r2SCAN gives Cu replacing Al in TiAlN2 (#141) (atomically ordered alloy) a partial charge on copper from Bader analysis of 0.73 e, a Cu site moment, m(Cu) of 0.0 Bohr magnetons, a relaxation volume of 2.6 Å3 and a shortest copper-nitrogen distance of 2.08 Å.
PBE0-D3(BJ) gives gaseous [Sc(iBu)3]2 a minimum Sc-C distance from the central atom to a ligand of 2.184 Å, a max. Sc-C bond length (central atom to ligand) of 2.348 Å, a q_IAO of the central Sc of 1.24 e, a Bader charge of the central Sc atom of 1.86 e and a central atom–central atom distance of 3.086 Å.